Calculated properties

| Crystal | System | Functional | Remark | 0 K thermochemical limit for the reaction [eV] |
|---|---|---|---|---|
| gas-phase ion-pair formation e⁻ + SiCl4(PMe3) → SiCl3(PMe3)⁺ + Cl⁻ + e⁻ | - | B2GP-PLYP-D3(BJ)//ωB97X-D3(BJ) | not checked against measurements | 5.37 |
| the gas-phase dissociative electron attachment e⁻ + Te(NMe2) → Te⁻ + NMe2 | - | PBE0-D3(BJ)//ωB97X-D3(BJ) | not checked against measurements | -0.03 |
| the gas-phase dissociative electron attachment e⁻ + ZnBrI → ZnI + Br⁻ | - | CCSD(T)//ωB97X-D3(BJ) | not checked against measurements | 0.60 |
| the gas-phase ion-pair formation e⁻ + BBr3(PMe3) → BBr3⁻ + PMe3⁺ + e⁻ | - | ωB97M-V//ωB97X-D3(BJ) | not checked against measurements | 8.52 |
| gas-phase dissociative ionization e⁻ + MoCl3(OEt) → MoCl2(OEt)⁺ + Cl + 2 e⁻ | - | ωB97M-V//ωB97X-D3(BJ) | not checked against measurements | 11.28 |
| gas-phase dissociative ionization e⁻ + CoH(chd) → Co(chd)⁺ + H + 2 e⁻ | chd: 1,3-cyclohexadiene | B2GP-PLYP-D3(BJ)//ωB97X-D3(BJ) | not checked against measurements; spin-contaminated | 8.25 |
| the gas-phase dissociative ionization e⁻ + GeCp2 → GeCp + Cp⁺ + 2 e⁻ | - | B2GP-PLYP-D3(BJ)//ωB97X-D3(BJ) | not checked against measurements | 11.07 |
| gas-phase dissociative electron attachment e⁻ + AsH2(OtBu) → AsH(OtBu)⁻ + H | - | PBE0-D3(BJ)//ωB97X-D3(BJ) | not checked against measurements | 1.84 |
| the gas-phase dissociative electron attachment e⁻ + MnO2Cl → MnOCl⁻ + O | - | ωB97M-V//ωB97X-D3(BJ) | not checked against measurements; unsure, as CCSD(T) disagrees; a ground state's spin is unsure | 0.51 |
| gas-phase dissociative electron attachment e⁻ + Me2NNH2 → (CH3)2NNH⁻ + H | parent molecule: 1,1-dimethylhydrazine | B2GP-PLYP-D3(BJ)//ωB97X-D3(BJ) | not checked against measurements | 3.36 |
| CO⁺ + InBr3 + 2e⁻ fragmentation channel of gas-phase InBr3(CO) under electron impact | - | CCSD(T)//ωB97X-D3(BJ) | not checked against measurements | 14.29 |
| gas-phase dissociative electron attachment e⁻ + FeCp(CO)2 → Fe(CO)2 + Cp⁻ | - | r²SCAN-D4//ωB97X-D3(BJ) | not checked against measurements | 2.77 |